Simulation summary

Calculations on Hf(CH3O)(MeCp) adsorbed on Si-terminated HfSi(210) (axes b < c < a) with RPBE//rev-vdW-DF2 (remark: the same calculation in rev-vdW-DF2 missed its lab check) yield a formation energy (against Hf(s), CH4(g), H2O(g) and H2(g)) of 5.78 eV.